crystal, system, method, remark, result
"Si0.5Ge0.5(100), with OH on each dimer's Si and H on its Ge, on alternate sides of the row", "surface Ge atom (bonded to H, 2 Ge and Si; 1.5 Å below the surface's top heavy atom)", HSE06 ΔSCF on r2SCAN+rVV10 geometries, one random arrangement of the alloy; a 3p hole stands in for the 3d one, "Ge 3d5/2 BE (vs. E_vac, one-point calibration to experiment) 33.59 eV; germanium 3d5/2 core-electron binding energy shift (ΔCEBE) from the same level in the substrate 0.17 eV"
hydroxylated α-Al₂O₃(0001) (15.3 bridging OH/nm²), "Ge atom (bonded to 2 H, and to O of the surface) of intact adsorbed GeH2, coverage 0.73 per nm²", r2SCAN ΔSCF on r2SCAN+rVV10 geometries, "its lab check passed, but had no case like this; a 3p hole stands in for the 3d one", binding energy E_b of the germanium 3d5/2 level with respect to the vacuum level of the surface without adsorbates (calibrated to one measured line) 34.01 eV
bare Ge(100) p(2×2) surface with tilted dimers, "surface Ge atom (bonded to 2 Ge, and to 2 O of the adsorbate; 0.6 Å below the adsorbate-free surface's top heavy atom; one of 2 alike) beside reacted O3 (split into O (on Ge) and O2 (on Ge)), coverage 0.78 per nm²", r2SCAN ΔSCF on r2SCAN+rVV10 geometries, a 3p hole stands in for the 3d one; other products may be lower, binding energy E_b of the germanium 3d5/2 level with respect to the vacuum level of the surface without adsorbates (calibrated to one measured line) 34.60 eV; germanium 3d5/2 core-electron binding energy shift (ΔCEBE) from the same level in the substrate 0.80 eV; initial-state Ge 3d5/2 chemical shift referenced to the substrate signal 0.37 eV; ΔBE_final(Ge 3d5/2) vs. substrate peak 0.43 eV
gaseous tetraethoxygermane (Ge(OEt)4), "Ge atom (bonded to 4 O), isolated molecule", r2SCAN ΔSCF on r2SCAN+rVV10 geometries, a 3p hole stands in for the 3d one, "Ge 3d5/2 BE (vs. E_vac, one-point calibration to experiment) 37.07 eV; ΔE_B(Ge 3d5/2) relative to Ge bound to 4 H in GeH₄(g) 0.22 eV; initial-state Ge 3d5/2 chemical shift referenced to Ge bonded to 4 H atoms in the free GeH₄ molecule 0.77 eV; Ge 3d5/2 final-state shift (screening part only) vs. Ge bonded to 4 H in GeH₄(g) -0.55 eV"
gaseous germanium tetraiodide (GeI4), "Ge atom (bonded to 4 I), isolated molecule", PBEsol ΔSCF on r2SCAN+rVV10 geometries, a 3p hole stands in for the 3d one, "Ge 3d5/2 BE (vs. E_vac, one-point calibration to experiment) 37.94 eV; ΔE_B(Ge 3d5/2) relative to Ge bound to 4 H in GeH₄(g) 1.09 eV"
α-cristobalite SiO2(101) with 4.9 single silanols per nm², "Ge atom (bonded to 2 Cl, and to O of the surface) of intact adsorbed GeCl2, coverage 0.61 per nm²", r2SCAN ΔSCF on r2SCAN+rVV10 geometries, "its lab check passed, but had no case like this; a 3p hole stands in for the 3d one", binding energy E_b of the germanium 3d5/2 level with respect to the vacuum level of the surface without adsorbates (calibrated to one measured line) 37.32 eV
bare Si(100) p(2×2) surface with tilted dimers, "Ge atom (in GeH3; bonded to 3 H, and to Si of the surface) of reacted GeH4 (split into GeH3 (on Si) and H (on Si)), coverage 0.85 per nm²", PBEsol ΔSCF on r2SCAN+rVV10 geometries, "its lab check passed, but had no case like this; a 3p hole stands in for the 3d one; other products may be lower", binding energy E_b of the germanium 3d5/2 level with respect to the vacuum level of the surface without adsorbates (calibrated to one measured line) 35.01 eV
clean (111) surface of copper, "Ge atom (bonded to 3 H, and to 3 Cu of the surface; one of 2 alike) of intact adsorbed Ge2H6, coverage 1.14 per nm²", RPBE ΔSCF on r2SCAN+rVV10 geometries, "its lab check passed, but had no case like this; partly dissociated, with a bond stretched by over 18%; a 3p hole stands in for the 3d one; at best metastable, as a reacted form is lower", "binding energy of the Ge 3d5/2 photoemission line (zero at the Fermi level, calibrated using one measured line) 29.52 eV"
clean (111) surface of rhodium, "Ge atom (in GeH; bonded to H, and to 3 Rh of the surface) of reacted GeH4 (split into GeH (on Rh) and 3 × H (on Rh)), coverage 1.01 per nm²", PBEsol ΔSCF on r2SCAN+rVV10 geometries, "its lab check passed, but had no case like this; a 3p hole stands in for the 3d one; other products may be lower", "binding energy of the Ge 3d5/2 photoemission line (zero at the Fermi level, calibrated using one measured line) 29.02 eV"
bare rutile GeO2(110), -, PBEsol ΔSCF on r2SCAN+rVV10 geometries, "its lab check passed, but had no case like this; a 3p hole stands in for the 3d one", "Ge 3d5/2 core-level binding energy of an interior atom about 6 Å below the surface (relative to vacuum, calibrated against one experimental peak) 38.25 eV"
bare RuAl(110), "Ge atom (in GeH2; bonded to 2 H, and to 2 Ru of the surface) of reacted GeH4 (split into GeH2 (on Ru) and 2 × H (on Ru)), coverage 1.00 per nm²", RPBE ΔSCF on r2SCAN+rVV10 geometries, "its lab check passed, but had no case like this; a 3p hole stands in for the 3d one; other products may be lower", "binding energy of the Ge 3d5/2 photoemission line (zero at the Fermi level, calibrated using one measured line) 28.63 eV"
clean (0001) surface of cobalt, "Ge atom (in GeH; bonded to H, and to 3 Co of the surface) of reacted GeH4 (split into GeH (on Co) and 3 × H (on Co)), coverage 1.19 per nm²", r2SCAN ΔSCF on r2SCAN+rVV10 geometries, "its lab check passed, but had no case like this; a 3p hole stands in for the 3d one; other products may be lower", "binding energy of the Ge 3d5/2 photoemission line (zero at the Fermi level, calibrated using one measured line) 28.88 eV"